DFT results

- Zr3Ag2PdAl3 [P-62m]: HSEsol cell volume per atom 18 Å^3/atom
- ZrSn2S3Se3 [P3m1], biaxially strained by +1% in the (0001) plane: rVV10 cell volume per atom 26 Å^3/atom
- InAl3N3As [R3m], biaxially strained by +0.75% in the (0001) plane: DFT-HSE06 cell volume per atom 14 Å^3/atom
- Cd6Se5Te [P3m1]: PET-MAD-S 1.6 (machine-learned potential) cell volume per atom 30 Å^3/atom